(100)-oriented Hg₃Cd₂SeTe₄ surface in Imm2, 9.1 Å film
functional: GGA-PBEsol
ionization energy: 5.11 eV

SnZrS₄ in P2/m, sheet, 1 layer
functional: DFT-LDA
ionization energy: 6.64 eV